## Ru grown on Ru(0001) by thermal ALD from alternating Ru(C$_{6}$H$_{6}$)(chd) and CH$_{3}$OH pulses, doses: 10 Pa for 2 s then 100 Pa for 10 s, with 5 s purges, chd: 1,3-cyclohexadiene
a mean-field microkinetic model on rev-vdW-DF2 (worse than guessing on published processes) results
remark: this model missed its lab check; the model has no sink for the precursor's carbon, so any that stays limits growth; no growth of Ru, with solid C favoured; that may be false, as this functional puts deposition too far uphill; not yet steady; a gap in growth may be false, as a full layer can jam in the model
net Ru GPC at 100 °C: 0.0061 atoms/nm²